Formula	Case	Theory	Remark	net charge on the attacked Si by Bader partitioning [e]	q_Bader(leaving C) [e]	Bader charge of the chlorine from the molecule [e]	Bader charge on the transferred H atom [e]
a-SiOCN containing 11 at.% H (Si40O40N18C10H14 cell)	reaction Si-C + HCl → Si-Cl + H-C of one molecule with one Si-C bond, at one 1.98 Å bond picked for a low transition state, with the attacked Si bonded to 3 O and 1 C, and the leaving C to 2 H and 2 Si at angles of 101°, 102° and 140° to the bond, with the molecule beside it, before it reacts	r²SCAN+rVV10	the glass is a bond-switching model	3.09	-1.33	-0.36	0.35